* borophosphosilicate glass with three B and two P to 14 Si (modelled as Si28B6P4O75), one triplet O2 molecule, at one cell's bottleneck, in a ring of 5 Si, 3 B, 2 P and 10 O atoms, centred 2.05 Å from the nearest atom of the undisturbed glass, closest contact O to B 2.48 Å, at the transition state: r2SCAN+rVV10 (remark: the glass is a bond-switching model; the search can miss sites where the gas takes an electron or reacts) QTAIM charge of the molecule -0.05 e, spin population on the molecule normalised to that of the free molecule 0.98, bond length of the molecule 1.226 Å, displacement of the most displaced atom of the amorphous host 0.77 Å, distortion energy of the glass matrix 0.50 eV
* amorphous GeSe2, one CO molecule, at one cell's bottleneck, centred 2.44 Å from the nearest atom of the undisturbed glass, closest contact O to Se 2.87 Å, at the transition state: r2SCAN+rVV10 (remark: a learned potential made the glass; what the saddle joins is unconfirmed; the top is approximate, as no saddle converged) QTAIM charge of the molecule -0.09 e, bond length of the molecule 1.140 Å, displacement of the most displaced atom of the amorphous host 0.50 Å, distortion energy of the glass matrix 0.30 eV